At the r2SCAN+rVV10 level, an isolated Ir adatom on Al(111) under 3% biaxial compressive strain shows an adatom–Al bond length (shortest) at the lowest-barrier diffusion transition state of 2.26 Å, a perpendicular height at the transition state for the most favourable hop, referenced to the clean surface's highest atom of 1.51 Å and an absolute Hirshfeld spin moment of the adatom at the saddle point of the easiest hop of 0.00 μB.